DFT results

| Formula | Symmetry | System | Theory | Remark | Result |
|---|---|---|---|---|---|
| corundum-type Ga₂O₃ | - | substitutional P impurity at the O site, defect charge +5, off-center P resembling an interstitial next to a vacancy, scattering by free carriers excluded, 1e20 defects per cm³ | r2SCAN + T-matrix and Boltzmann transport | this method missed its lab check on dopants that give free carriers | mean phonon-defect scattering rate from the mass change alone (1.5 THz) 0.010 ns⁻¹; mean phonon-defect scattering rate from the mass change alone (2 THz) 0.032 ns⁻¹; mean phonon-defect scattering rate from the mass change alone (3 THz) 0.16 ns⁻¹; mean phonon-defect scattering rate from the mass change alone (4 THz) 0.42 ns⁻¹; mean phonon-defect scattering rate from the mass change alone (6 THz) 0.46 ns⁻¹; mean phonon-defect scattering rate from the mass change alone (8 THz) 12 ns⁻¹ |
| C | Fd3̄m, No. 227 | substitutional Fe, q = +1, S = 1/2, n_def = 1 × 10²⁰ cm⁻³, no scattering by free electrons or holes | r2SCAN + T-matrix and Boltzmann transport | this method missed its lab check on dopants that give free carriers; leaves out scattering by the defect's spin or reorientation | mean phonon-defect scattering rate from the mass change alone (4 THz) 0.71 ns⁻¹; mean phonon-defect scattering rate from the mass change alone (6 THz) 5.3 ns⁻¹; mean phonon-defect scattering rate from the mass change alone (8 THz) 33 ns⁻¹; mean phonon-defect scattering rate from the mass change alone (12 THz) 370 ns⁻¹; mean phonon-defect scattering rate from the mass change alone (16 THz) 90 ns⁻¹; mean phonon-defect scattering rate from the mass change alone (24 THz) 74 ns⁻¹ |
| alpha-Al₂O₃ | R3̄c, No. 167 | substitutional H impurity at the O site, defect charge -2, 1 unpaired spin, H shifted off its lattice site, akin to an interstitial-vacancy complex, no phonon scattering by electrons or holes, 1E20 defects/cc | PBEsol (partly with r2SCAN force constants) + T-matrix and Boltzmann transport | the same calculation in r2SCAN missed its lab check on dopants that give free carriers; leaves out scattering by the defect's spin or reorientation | mean phonon-defect scattering rate from the mass change alone (2 THz) 0.023 ns⁻¹; mean phonon-defect scattering rate from the mass change alone (3 THz) 0.11 ns⁻¹; mean phonon-defect scattering rate from the mass change alone (4 THz) 0.32 ns⁻¹; mean phonon-defect scattering rate from the mass change alone (6 THz) 1.4 ns⁻¹; mean phonon-defect scattering rate from the mass change alone (8 THz) 2.6 ns⁻¹; mean phonon-defect scattering rate from the mass change alone (12 THz) 14 ns⁻¹ |
| ZnInGaO4 | R3m | Co on Ga's site, ordered model, neutral, 2 unpaired electrons, 1e20 defects/cm³ | r2SCAN + T-matrix and Boltzmann transport | this method missed its lab check; leaves out scattering by the defect's spin or reorientation; the real, disordered material conducts heat much less well | mean phonon-defect scattering rate from the mass change alone (1.5 THz) 0.013 ns⁻¹ |
| β-SiC | - | substitutional W impurity at the Si site, neutral charge state, spin moment 2 μB, defect density 1×10²⁰ cm⁻³ | PBEsol (partly with r2SCAN force constants) + T-matrix and Boltzmann transport | the same calculation in r2SCAN missed its lab check; leaves out scattering by the defect's spin or reorientation; from a small supercell, whose images affect the defect strongly; the force constants are rough; sensitive to a small gap between the defect's levels | mean phonon-defect scattering rate from the mass change alone (2 THz) 3.9 ns⁻¹; mean phonon-defect scattering rate from the mass change alone (3 THz) 55 ns⁻¹; mean phonon-defect scattering rate from the mass change alone (4 THz) 720 ns⁻¹; mean phonon-defect scattering rate from the mass change alone (6 THz) 120 ns⁻¹; mean phonon-defect scattering rate from the mass change alone (8 THz) 65 ns⁻¹; mean phonon-defect scattering rate from the mass change alone (12 THz) 68 ns⁻¹ |
| wurtzite BeO | - | substitutional P impurity at the Be site, defects of charge +1 at 1 × 10²⁰ cm⁻³, no scattering by free electrons or holes | HSE06 (partly with r2SCAN force constants) + T-matrix and Boltzmann transport | the same calculation in r2SCAN missed its lab check on dopants that give free carriers; from a small supercell, whose images affect the defect strongly | mean phonon-defect scattering rate from the mass change alone (3 THz) 0.33 ns⁻¹; mean phonon-defect scattering rate from the mass change alone (4 THz) 1.2 ns⁻¹; mean phonon-defect scattering rate from the mass change alone (6 THz) 11 ns⁻¹; mean phonon-defect scattering rate from the mass change alone (8 THz) 82 ns⁻¹; mean phonon-defect scattering rate from the mass change alone (12 THz) 53 ns⁻¹; mean phonon-defect scattering rate from the mass change alone (16 THz) 77 ns⁻¹ |
| monoclinic HfO₂ | P2₁/c, No. 14 | substitutional Ni impurity at the Hf site, defect charge -2, spin moment 2 μB, concentration 1·10²⁰ cm⁻³, neglecting scattering by free electrons and holes | r2SCAN + T-matrix and Boltzmann transport | this method missed its lab check on dopants that give free carriers; leaves out scattering by the defect's spin or reorientation; the host's anharmonic force constants fit less well than usual | mean phonon-defect scattering rate from the mass change alone (1.5 THz) 0.48 ns⁻¹; mean phonon-defect scattering rate from the mass change alone (2 THz) 1.5 ns⁻¹; mean phonon-defect scattering rate from the mass change alone (3 THz) 9.6 ns⁻¹; mean phonon-defect scattering rate from the mass change alone (4 THz) 33 ns⁻¹; mean phonon-defect scattering rate from the mass change alone (6 THz) 47 ns⁻¹; mean phonon-defect scattering rate from the mass change alone (8 THz) 34 ns⁻¹ |
| w-InN | - | substitutional W impurity at the In site, defects of charge +3 at 1 × 10²⁰ cm⁻³, no scattering by free electrons or holes | r2SCAN + T-matrix and Boltzmann transport | this method missed its lab check on dopants that give free carriers | mean phonon-defect scattering rate from the mass change alone (0.5 THz) 0.0076 ns⁻¹; mean phonon-defect scattering rate from the mass change alone (1 THz) 0.14 ns⁻¹; mean phonon-defect scattering rate from the mass change alone (1.5 THz) 0.95 ns⁻¹; mean phonon-defect scattering rate from the mass change alone (2 THz) 5.4 ns⁻¹; mean phonon-defect scattering rate from the mass change alone (3 THz) 19 ns⁻¹; mean phonon-defect scattering rate from the mass change alone (4 THz) 14 ns⁻¹ |
| rutile SnO2 | P42/mnm | Mn on Sn's site, neutral, 3 unpaired electrons, 1e20 defects/cm³ | PBEsol (partly with r2SCAN force constants) + T-matrix and Boltzmann transport | the same calculation in r2SCAN missed its lab check; leaves out scattering by the defect's spin or reorientation | mean phonon-defect scattering rate from the mass change alone (1.5 THz) 0.26 ns⁻¹; mean phonon-defect scattering rate from the mass change alone (2 THz) 0.91 ns⁻¹; mean phonon-defect scattering rate from the mass change alone (3 THz) 7.0 ns⁻¹; mean phonon-defect scattering rate from the mass change alone (4 THz) 28 ns⁻¹; mean phonon-defect scattering rate from the mass change alone (6 THz) 31 ns⁻¹; mean phonon-defect scattering rate from the mass change alone (8 THz) 56 ns⁻¹ |
| AlSb | F-43m | H on Sb's site, neutral, H relaxed off the site, like an interstitial beside a vacancy, 1e20 defects/cm³ | r2SCAN + T-matrix and Boltzmann transport | this method missed its lab check; rough, as an atom is too loosely held to be harmonic | mean phonon-defect scattering rate from the mass change alone (0.5 THz) 0.062 ns⁻¹; mean phonon-defect scattering rate from the mass change alone (1 THz) 0.95 ns⁻¹; mean phonon-defect scattering rate from the mass change alone (1.5 THz) 5.3 ns⁻¹; mean phonon-defect scattering rate from the mass change alone (2 THz) 19 ns⁻¹; mean phonon-defect scattering rate from the mass change alone (3 THz) 78 ns⁻¹ |
| zinc-blende BP | - | substitutional H impurity at the P site, q = +2, H relaxed off-site, no electron–phonon scattering, defect density 1e20 cm⁻³ | PBEsol (partly with r2SCAN force constants) + T-matrix and Boltzmann transport | the same calculation in r2SCAN missed its lab check on dopants that give free carriers; from a small supercell, whose images affect the defect strongly | mean phonon-defect scattering rate from the mass change alone (1.5 THz) 0.034 ns⁻¹; mean phonon-defect scattering rate from the mass change alone (2 THz) 0.11 ns⁻¹; mean phonon-defect scattering rate from the mass change alone (3 THz) 0.51 ns⁻¹; mean phonon-defect scattering rate from the mass change alone (4 THz) 1.6 ns⁻¹; mean phonon-defect scattering rate from the mass change alone (6 THz) 7.9 ns⁻¹; mean phonon-defect scattering rate from the mass change alone (8 THz) 28 ns⁻¹ |
| wurtzite ZnO | - | substitutional Pb impurity at the Zn site, uncharged defects, concentration 1×10^20 cm^-3 | PBEsol (partly with r2SCAN force constants) + T-matrix and Boltzmann transport | the same calculation in r2SCAN missed its lab check | mean phonon-defect scattering rate from the mass change alone (1.5 THz) 15 ns⁻¹; mean phonon-defect scattering rate from the mass change alone (2 THz) 110 ns⁻¹; mean phonon-defect scattering rate from the mass change alone (3 THz) 28 ns⁻¹; mean phonon-defect scattering rate from the mass change alone (4 THz) 24 ns⁻¹ |
| zinc-blende GeSi | F-43m | Co on Si's site, ordered model, neutral, 1 unpaired electron, 1e20 defects/cm³ | PBEsol (partly with r2SCAN force constants) + T-matrix and Boltzmann transport | the same calculation in r2SCAN missed its lab check; leaves out scattering by the defect's spin or reorientation; rough, as its electronic state depends on the k-points; the real, disordered material conducts heat much less well | mean phonon-defect scattering rate from the mass change alone (0.5 THz) 0.0022 ns⁻¹; mean phonon-defect scattering rate from the mass change alone (1 THz) 0.040 ns⁻¹; mean phonon-defect scattering rate from the mass change alone (1.5 THz) 0.27 ns⁻¹; mean phonon-defect scattering rate from the mass change alone (2 THz) 1.9 ns⁻¹; mean phonon-defect scattering rate from the mass change alone (3 THz) 10 ns⁻¹; mean phonon-defect scattering rate from the mass change alone (4 THz) 6.1 ns⁻¹ |